Calculated properties

With harmonic transition-state theory on rev-vdW-DF2, we obtain for the reaction Rh(MeCp)(chd)* → Rh(MeCp)* + chd* on Rh(100) (chd: 1,3-cyclohexadiene) (remark: this method missed its lab check on barriers; a ligand is bound by another atom than usual; an adsorbate's ring lies on the surface, and has nearly left its metal; the path may rise further; only an estimate, as no saddle converged) a log10 of the reverse rate constant in s⁻¹ at 300 °C, per site at unit coverages of -15.9.
With harmonic transition-state theory on RPBE//rev-vdW-DF2, we obtain for Si2H6* dissociation to SiH3SiH2* + H* on Si/Ru(10-15) with 5.9 Si atoms/nm² (A = 1.35 nm²) (remark: an adsorbate has partly split) a log10 of the reverse rate constant in s⁻¹ at 300 °C, per site at unit coverages of 4.7.